First-principles data

Q: What does r²SCAN give for an O atom (bonded to 1 In and 3 Zn; 2.84 Å from the defect) at interstitial H (charge +1; as a hydroxyl; nearest metals Zn at 2.4 Å, Zn at 2.4 Å, Zn at 2.4 Å, In at 2.5 Å and In at 2.7 Å) in amorphous indium zinc oxide with an atomic In:Zn ratio of 1:3 (remark: such values missed their lab check; a learned potential made the glass)?
A: The ¹⁷O QCC (C_Q) is 1.88 MHz and the asymmetry ηQ of the quadrupole coupling tensor is 0.26.

Task: estimate the HSE06 on r2SCAN geometries result for an O atom (bonded to 2 Ga and 1 Zn; 3.10 Å from the defect) at interstitial H (charge -1; as a hydroxyl; nearest metals Ga at 2.4 Å, Zn at 2.7 Å, In at 2.7 Å, Ga at 2.9 Å and Ga at 3.0 Å) in amorphous InGaZnO₄ (a-InGaZnO₄) (remark: such values missed their lab check; a learned potential made the glass; metals trap two of the electrons, and in HSE06 such forms are almost never as stable as charge +1; includes a lasting rearrangement of the glass).
Answer: ¹⁷O QCC (C_Q) 6.14 MHz

Task: estimate the r²SCAN result for an O atom (bonded to 1 In, 1 Ga and 2 Zn; 2.42 Å from the defect) at an O vacancy (charge +2; the missing O was bonded to 2 In and 2 Zn; nearest metals Zn at 2.3 Å, In at 2.4 Å, Zn at 2.5 Å, In at 2.6 Å and Zn at 3.0 Å) in amorphous InGaZnO_x (In/Ga/Zn molar ratio 5/1/6) (remark: such values missed their lab check; a learned potential made the glass; the sign means little, as η is near 1).
Answer: ¹⁷O QCC (C_Q) 2.55 MHz and asymmetry ηQ of the quadrupole coupling tensor 0.96

Task: estimate the HSE06 on r2SCAN geometries result for an O atom (bonded to 3 In and 1 Zn; 2.87 Å from the defect) at an O vacancy holding one H (charge +1; as H on metal; the missing O was bonded to 1 In, 1 Ga and 2 Zn; nearest metals In at 1.9 Å, Zn at 2.0 Å, Zn at 2.1 Å, Ga at 2.2 Å and Ga at 3.6 Å) in amorphous InGaZnO_x (In/Ga/Zn molar ratio 2/1/1) (remark: such values missed their lab check; a learned potential made the glass).
Answer: ¹⁷O QCC (C_Q) -1.85 MHz

Task: estimate the LAK on r2SCAN geometries result for an O atom (bonded to 1 In and 2 Ga; 2.07 Å from the defect) at interstitial H (charge +1; as a hydroxyl; nearest metals Ga at 2.4 Å, In at 2.4 Å, Zn at 2.5 Å, Ga at 2.6 Å and Ga at 2.9 Å) in amorphous InGaZnO_x (In/Ga/Zn molar ratio 2/3/1) (remark: such values missed their lab check; a learned potential made the glass).
Answer: ¹⁷O QCC (C_Q) 4.48 MHz

Q: What does HSE06 on r2SCAN geometries give for an O atom (bonded to 1 In, 1 Ga and 2 Zn at 1.87 to 2.17 Å) in amorphous InGaZnO_x (In/Ga/Zn molar ratio 3/1/2) (no defects, quench #1) (remark: such values missed their lab check; a learned potential made the glass)?
A: The ¹⁷O QCC (C_Q) is -3.17 MHz.

Task: estimate the LAK on r2SCAN geometries result for an O atom (bonded to 3 In; 3.82 Å from the defect) at an O vacancy (charge +2; the missing O was bonded to 4 In; nearest metals In at 2.5 Å, In at 2.6 Å, In at 2.6 Å, In at 2.8 Å and In at 3.3 Å) in amorphous In₂O₃ (a-In₂O₃) (remark: such values missed their lab check; a learned potential made the glass).
Answer: ¹⁷O QCC (C_Q) -1.87 MHz

Q: What does r²SCAN give for an O atom (bonded to 1 Ga and 2 Zn; 2.81 Å from the defect) at an O vacancy (charge +2; the missing O was bonded to 2 Ga and 1 Zn; nearest metals Ga at 1.8 Å, Zn at 2.0 Å, Ga at 2.7 Å, Zn at 3.0 Å and Zn at 3.5 Å) in amorphous In-Ga-Zn oxide (In:Ga:Zn = 1:3:6) (remark: such values missed their lab check; a learned potential made the glass; includes a lasting rearrangement of the glass; the sign means little, as η is near 1)?
A: The ¹⁷O QCC (C_Q) is 3.76 MHz and the asymmetry ηQ of the quadrupole coupling tensor is 0.90.

Task: estimate the HSE06 on r2SCAN geometries result for an O atom (bonded to 3 Ga; 2.53 Å from the defect) at interstitial H (charge +1; as a hydroxyl; nearest metals Ga at 2.3 Å, Ga at 2.3 Å, Ga at 2.8 Å, Ga at 2.8 Å and Ga at 3.2 Å) in amorphous Ga2O3 (remark: such values missed their lab check; a learned potential made the glass).
Answer: ¹⁷O QCC (C_Q) 6.86 MHz

Q: What does LAK on r2SCAN geometries give for an O atom (bonded to 1 In, 2 Ga and 1 Zn; 3.11 Å from the defect) at interstitial H (charge -1; as a hydroxyl; nearest metals Ga at 2.3 Å, Zn at 2.6 Å, Ga at 2.7 Å, Zn at 2.9 Å and Zn at 3.3 Å) in amorphous InGaZnO_x (In/Ga/Zn molar ratio 1/3/2) (remark: such values missed their lab check; a learned potential made the glass; metals trap two of the electrons, and in HSE06 such forms are almost never as stable as charge +1)?
A: The ¹⁷O QCC (C_Q) is 2.54 MHz.

Task: estimate the LAK on r2SCAN geometries result for an O atom (bonded to 1 In and 2 Ga; 3.72 Å from the defect) at an O vacancy holding two H (charge 0; as two H on metals; the missing O was bonded to 2 In and 1 Ga; nearest metals Ga at 1.9 Å, In at 2.1 Å, In at 2.2 Å, Ga at 3.6 Å and In at 3.7 Å) in amorphous indium gallium oxide with an atomic In:Ga ratio of 1:1 (remark: such values missed their lab check; a learned potential made the glass).
Answer: ¹⁷O QCC (C_Q) 6.64 MHz

Q: What does LAK on r2SCAN geometries give for an O atom (bonded to 4 In; 2.75 Å from the defect) at interstitial H (charge -1; as a hydroxyl; nearest metals Ga at 2.4 Å, In at 2.8 Å, In at 3.0 Å, In at 3.1 Å and In at 3.1 Å) in amorphous InGaZnO_x (In/Ga/Zn molar ratio 10/1/1) (remark: such values missed their lab check; a learned potential made the glass; metals trap two of the electrons, and in HSE06 such forms are almost never as stable as charge +1; includes a lasting rearrangement of the glass; the sign means little, as η is near 1)?
A: The ¹⁷O QCC (C_Q) is -1.82 MHz.

Task: estimate the HSE06 on r2SCAN geometries result for an O atom (bonded to 3 In; 2.96 Å from the defect) at an O vacancy holding two H (charge 0; as two H on metals; the missing O was bonded to 2 In, 1 Ga and 1 Zn; nearest metals Zn at 1.9 Å, In at 2.2 Å, Ga at 2.3 Å, In at 2.6 Å and Zn at 3.1 Å) in amorphous In-Ga-Zn oxide (In:Ga:Zn = 2:1:2) (remark: such values missed their lab check; a learned potential made the glass; includes a lasting rearrangement of the glass).
Answer: ¹⁷O QCC (C_Q) 6.01 MHz

Task: estimate the LAK on r2SCAN geometries result for an O atom (bonded to 2 In, 1 Ga and 1 Zn; 2.73 Å from the defect) at interstitial H (charge +1; as a hydroxyl; nearest metals Zn at 2.3 Å, Zn at 2.4 Å, Ga at 2.5 Å, In at 2.9 Å and In at 2.9 Å) in amorphous InGaZnO_x (In/Ga/Zn molar ratio 2/1/3) (remark: such values missed their lab check; a learned potential made the glass).
Answer: ¹⁷O QCC (C_Q) 3.20 MHz